a free-standing Hf₀.₅Zr₀.₅O₂ slab (parent phase: polar orthorhombic Pca21, orientation: (110), cation layers: 5) (polarization along the c axis, alternating Hf/Zr layers, bare surfaces) was studied in r2SCAN+rVV10 (remark: not checked against measurements; the k-mesh can miss a band edge), where its ionisation energy (face with the higher vacuum level) equals 5.79 eV, its ionisation energy (face with the lower vacuum level) equals 5.52 eV, its electron affinity (face with the higher vacuum level) equals 2.10 eV, its electron affinity (face with the lower vacuum level) equals 1.84 eV and its calculated band gap (counting any surface states) equals 3.69 eV.
Within one-shot HSE06 on r2SCAN+rVV10 orbitals and geometries, an unsupported (111) nanosheet comprising 5 cationic layers of m-ZrO₂ (P21/c) (pristine surfaces, ε_biaxial = +3%) (remark: this method missed its lab check; the k-mesh can miss a band edge) is found to have an ionisation energy (from the bulk band edge, mean of both faces) of 7.74 eV.
a free-standing HfO₂ slab (parent phase: polar orthorhombic Pca21, orientation: (111), cation layers: 5) (polar axis c, in-plane lattice relaxed, with areas as cut, with 1 × (OH⁻ added on the positive face and H⁺ added on the negative face) per 45 Å² cell) was studied in one-shot HSE06 on r2SCAN+rVV10 orbitals and geometries (remark: this method missed its lab check; sensitive to the arrangement of H; the k-mesh can miss a band edge), where its ionisation energy (from the bulk band edge, polarization's positive face) equals 7.38 eV and its ionisation energy (from the bulk band edge, polarization's negative face) equals 7.34 eV.